Task: estimate the HSE06 + spin-orbit coupling result for GaAs0.6875Sb0.3125/In0.125Al0.875As on In0.125Al0.875As(001).
Answer: band offset CBM(In0.125Al0.875As) − CBM(GaAs0.6875Sb0.3125) 0.199 eV, band offset VBM(GaAs0.6875Sb0.3125) − VBM(In0.125Al0.875As) 0.879 eV, calculated Eg(GaAs0.6875Sb0.3125) 0.867 eV and calculated Eg(In0.125Al0.875As) 1.95 eV